First-principles data

- SrGe5Te6 (space group C2/m), on the lattice of SrSn5Te6: HSE06 hybrid DFT average distance from each atom to its closest neighbor 2.862 Å, average of the 6 shortest interatomic distances from the Ge site 3.199 Å